Computed values

hybrid DFT (HSE06) run on orthorhombic Zr3Ni4Sb2As2 (#42), neutral missing Sb atom (v_Sb), pure-element reservoirs, 33-atom supercell (remark: doubtful: it includes the strain energy of another functional's geometry) finished: E_f = 4.76 eV
SevenNet-0 (machine-learned potential) run on Zr2TaSe6, neutral Ta-on-Zr antisite defect (Ta_Zr) in a sheet, pure-element reservoirs, 36-atom supercell finished: E_f = 1.65 eV